rhombohedral Au$_{5}$Sb (space group No. 155), neutral Sb-site vacancy, 24-atom supercell
functional: r²SCAN+D4
density of states within about 0.4 eV of the Fermi level: 0.307 states/eV per atom

C49 HfSi2 (space group Cmcm), Ge substituting for Si (next to 4 Hf and 4 Si), 25% Ge
functional: DFT-LDA
density of states within about 0.4 eV of the Fermi level: 0.256 states/eV per atom

Sr2TiNbO6 (space group I4/m), Ba substituting for Sr, 1 in 6
functional: vdW-DF-cx
density of states within about 0.4 eV of the Fermi level: 0.212 states/eV per atom

trigonal Al$_{3}$CuPt (space group No. 156), neutral antisite Al on the Pt sublattice, 30-atom supercell
functional: DFT (PBE)
density of states within about 0.4 eV of the Fermi level: 0.270 states/eV per atom

orthorhombic NiCo$_{2}$Fe (space group No. 65), Al on the Ni site, x_Al = 12.5%
functional: DFT (PBE)
density of states within about 0.4 eV of the Fermi level: 1.097 states/eV per atom
spin polarisation near the Fermi level: -59.41 %
net spin moment of the cell: 50.21 μB
largest spin moment on one atom: 2.567 μB

hexagonal Sc$_{7}$LuTe (space group No. 174)
functional: r2SCAN meta-GGA
density of states within about 0.4 eV of the Fermi level: 1.018 states/eV per atom
energy of mixing from Lu8Te and Sc8Te in the P-62m structure: 10.15 meV/atom

cubic Pa$_{3}$Sb$_{4}$ (space group No. 220), Hf on the Pa site, site fraction 1/12
functional: DFT (PBEsol)
density of states within about 0.4 eV of the Fermi level: 2.032 states/eV per atom

hexagonal strontium digallide (space group No. 191), neutral Sr-site vacancy, 24-atom supercell
functional: TPSS
density of states within about 0.4 eV of the Fermi level: 0.517 states/eV per atom

tetragonal NiAgSrAs$_{2}$ (space group No. 119), neutral antisite As on the Ag sublattice, +2% biaxial strain in the (001) plane, 25-atom supercell
functional: DFT (PBEsol)
density of states within about 0.4 eV of the Fermi level: 0.432 states/eV per atom

BaAl4 (space group I4/mmm)
functional: DFT (PBEsol)
density of states within about 0.4 eV of the Fermi level: 0.277 states/eV per atom

rhombohedral B$_{2}$CTe (space group No. 160), As on the Te site, x_As = 25%
functional: rev-vdW-DF2
density of states within about 0.4 eV of the Fermi level: 0.180 states/eV per atom

rhombohedral Al$_{2}$Cu$_{4}$Pt (space group No. 160), Cd on the Cu site (next to 3 Al, 6 Cu and 3 Pt), x_Cd = 6.25%
functional: DFT (PBEsol)
density of states within about 0.4 eV of the Fermi level: 0.340 states/eV per atom

YAuSn (space group P63mc), neutral Sn vacancy, 36-atom cell
functional: DFT (PBEsol)
density of states within about 0.4 eV of the Fermi level: 0.336 states/eV per atom

hexagonal tungsten mononitride (10-10) surface (space group No. 186), 5.0 Å thick film
functional: r2SCAN meta-GGA
remark: doubtful
density of states within about 0.4 eV of the Fermi level: 0.743 states/eV per atom

rhombohedral PtIr (space group No. 166), neutral Ir-site vacancy, 32-atom supercell
functional: r2SCAN meta-GGA
density of states within about 0.4 eV of the Fermi level: 1.265 states/eV per atom

monoclinic NbZrHfS$_{6}$ (space group No. 8), P on the S site (next to 1 Nb and 2 Zr), x_P = 8.33%
functional: DFT-LDA
remark: doubtful
density of states within about 0.4 eV of the Fermi level: 0.250 states/eV per atom